formula & system & functional & remark & result \\
\hline
gaseous MnMe(CO)2 & name: dicarbonyl(methyl)manganese & ωB97X-D3(BJ) & - & zero-point energy 1.314 eV \\
H-covered AlN(0001)-(2×2) surface with N adatoms & reaction NH2(g) + H* → NH3(g) (abstraction by a radical) at a surface N adatom, cell cross-section 1.00 nm² parallel to the surface & RPBE//r2SCAN+rVV10 & not checked against measurements; the surface has already gained unpaired spins & adsorption energy before reaction (negative if bound) -1.50 eV \\